First-principles data

| formula | symmetry | theory | result |
|---|---|---|---|
| Cl7 K3 U1 | Cm | r2SCAN+U | local magnetic moment on U 1.88 μB |
| Ni1 Np1 O8 Sc2 | C2/m | r2SCAN+U | local magnetic moment on Ni 1.03 μB |
| KSrMnCl5 | C2/c | r2SCAN+U+rVV10 | local magnetic moment on Mn 4.34 μB |
| Ge1 Rh1 V2 | P2_1/m | r²SCAN | local magnetic moment on Rh 0.08 μB |
| F7 Hg1 Na4 | Cm | r²SCAN | local magnetic moment on Hg 0.20 μB |
| Ce2Sc2Si2C | I4/mmm | r²SCAN | local magnetic moment on Ce 0.92 μB |
| F6 Fe1 Ra1 | C2/m | r2SCAN+U | local magnetic moment on Fe 3.27 μB |
| Fe1 Sb2 Sc3 Zr3 | P-62m | r²SCAN | local magnetic moment on Sc -0.17 μB; local magnetic moment on Fe 2.42 μB |
| KEuP3O9 | P-6c2 | r²SCAN | local magnetic moment on Eu 6.77 μB |
| Mn1 Ni1 Np2 S5 | Cmc2_1 | r²SCAN | local magnetic moment on Ni -1.01 μB; local magnetic moment on Mn 4.23 μB |
| Cl2 Eu1 H2 Sr1 | P4mm | r²SCAN | local magnetic moment on Eu 6.73 μB |
| C16H20CuN14 | P-1 | r2SCAN+rVV10 | local magnetic moment on Cu 0.66 μB |
| As4 Ir3 La2 Rh1 | P-4m2 | r²SCAN | local magnetic moment on Rh 0.33 μB |
| Ba2 Ga1 Np1 O6 | Fm-3m | r²SCAN | local magnetic moment on Np 1.80 μB; local magnetic moment on O -0.03 μB |
| ScFe3Rh4 | P4/mmm | r²SCAN | local magnetic moment on Sc -0.10 μB; local magnetic moment on Rh 0.88 μB |
| Co1 S3 Tl1 U1 | Cmcm | r²SCAN | local magnetic moment on Co 1.91 μB; local magnetic moment on U -1.97 μB |